CsRbPdBr5F in Imm2 was studied in LDA (remark: doubtful: it includes the strain energy of another functional's geometry), where its formation energy per atom equals -1.4 eV per atom. Within PET-OMAD-S (machine-learned potential), Ba3Mg2Bi3 in P-4m2 is found to have a formation energy per atom of -0.5 eV per atom.